Simulation summary

## ordered Mg$_{0.5}$Cd$_{0.25}$Zn$_{0.25}$Se (C2/m, No. 12)
PBEsol results
formation energy per atom: -0.8 eV atom⁻¹

## I$_{6}$SbSc, two-dimensional crystal
HSE06 results
calculated energy gap: 3.1 eV

## BGa$_{2}$N$_{4}$Sc (P3m1, No. 156), on the lattice of Ga2AlBN4
optB88-vdW results
electron band mass: 0.60 m_0

## NiO$_{4}$Ta (Cmmm, No. 65)
r2SCAN results
net magnetic moment μ: 0.2 μB per atom

## ordered Ba$_{0.5}$Sr$_{0.5}$ZrO$_{3}$ (Cmcm, No. 63), -1.6% biaxial strain in the (001) plane
HSE06@PBE results
calculated energy gap: 5.2 eV

## ordered Mg$_{0.25}$Zn$_{0.75}$O (P3m1, No. 156), -1.2% biaxial strain in the (11-20) plane
PBEsol results
lattice strain perpendicular to the (11$\bar{2}$0) planes: 1.362 %

## In2Ga2SSe3 (P3m1), +2% biaxial strain in the (0001) plane
PBE0@PBE results
remark: doubtful: the step to a band edge, which was taken from another method's bands, may not hold here
calculated direct band gap: 0.891 eV

## CoO$_{4}$SiZn (Imma, No. 74), -2% biaxial strain in the (100) plane
PBEsol results
longest Co bond length in the first coordination shell: 1.964 Å
lattice strain perpendicular to the (100) planes: 1.595 %

## AgAuBi2 (Immm)
MACE-MPA-0 (machine-learned potential) results
formation energy per atom: 0.1 eV atom⁻¹

## BrISn, two-dimensional crystal, on the lattice of PbBrI
PBE+D3(BJ) results
electron band mass: 0.30 m_0

## W3Mo (R-3m), +2.4% biaxial strain in the (11-20) plane
EAM (force field) results
strain-induced change in total energy: 27.98 meV/atom
mean in-plane stress σ$_{∥}$ (positive = tensile): 11.21 GPa

## GeZn$_{5}$ (R32, No. 155), +2.25% biaxial strain in the (0001) plane
PBE+D3(BJ) results
density of states N(E) averaged over approximately E$_{F}$ ± 0.2 eV: 0.305 states/eV per atom